* Ga4PN3 (P-43m), S substituting for N, 1 in 12: PBE (remark: doubtful: it includes the strain energy of another functional's geometry) substitution energy -0.59 eV
* AlInSc3N5 (R3m, #160), Co_Al, 1 in 4: LDA substitution energy 2.80 eV
* ordered Hf0.25Ti0.75Si (Pm, #6), Ta_Hf, 1 in 4: AM05 (remark: doubtful: it includes the strain energy of another functional's geometry) substitution energy 0.58 eV
* Mg2Pt (Fm-3m, #225), Zn_Mg, 1 in 16: PBE substitution energy 0.35 eV
* Cu2Mg3As2Te (P4/mmm, #123), Br_Te, 1 in 4: PET-MAD-S 1.6 (machine-learned potential) substitution energy -0.40 eV
* AlGaPAs (Pmm2, #25), In_Ga, 1 in 8: PBEsol substitution energy 0.38 eV
* SD-Li2PNO2, Si_P, 1 in 6: PET-OMat-S (machine-learned potential) substitution energy 0.55 eV
* epsilon-GaSe, Si_Ga (site 2 of 2), 1 in 16: LDA (remark: doubtful: it includes the strain energy of another functional's geometry) substitution energy 1.62 eV
* AlInAsSb (R3m, #160), S_As, 1 in 7: PBE (remark: doubtful: it includes the strain energy of another functional's geometry) substitution energy 0.32 eV
* CsO (Immm), S substituting for O, 1 in 16: PW91 (remark: doubtful: it includes the strain energy of another functional's geometry) substitution energy 0.09 eV
* InSb (Cmcm, #63), Sn_In (next to 6 Sb), 1 in 12: r²SCAN+SOC (remark: doubtful: it includes the strain energy of another functional's geometry) substitution energy 0.34 eV
* hexagonal Laves phase Al2Hf, Zr_Hf, 1 in 12: PET-MAD-S 1.6 (machine-learned potential) substitution energy -0.32 eV